DFT results

| Compound | Space group | System | Functional | Remark | Heat of formation [eV atom⁻¹] | observed |
|---|---|---|---|---|---|---|
| PdSe | P63/mmc | - | LAK | - | -0.24 | - |
| Al<sub>2</sub>YSc<sub>3</sub>N<sub>6</sub> | C2/m, monoclinic | - | MACE-MPA-0 (machine-learned potential) | - | -1.52 | - |
| In<sub>2</sub>B<sub>2</sub>P<sub>3</sub>As | R3m, rhombohedral | - | GGA-PBEsol | - | 0.17 | - |
| SnCdO2 | P4mm | - | r²SCAN | doubtful: it includes the strain energy of another functional's geometry | -1.11 | - |
| IrCoSi4 | P4/mmm | - | GGA-PBE | - | -0.48 | - |
| RuCuAl4 | I422 | - | PET-OMat-S (machine-learned potential) | - | -0.32 | - |
| MgCdSSe | Pmm2, orthorhombic | - | r²SCAN | - | -1.17 | - |
| 2H-SiC | - | from an initial WZ structure | SevenNet-l3i5 (machine-learned potential) | - | -0.27 | SiC (phase not stated): formation enthalpy = -65.3 kJ/mol (298 K) |
| HgNi<sub>2</sub>Se<sub>3</sub> | P-3m1, trigonal | - | GGA-PBE | - | -0.27 | - |
| CuNiCo<sub>2</sub> | I4/mmm, tetragonal | - | GGA-PBEsol | - | 0.11 | - |
| Si<sub>3</sub>P<sub>4</sub> | I-43d, cubic | - | GGA-PBE | - | 0.04 | - |
| AlMg | R-3m, rhombohedral | - | PET-OMat-S (machine-learned potential) | - | 0.04 | - |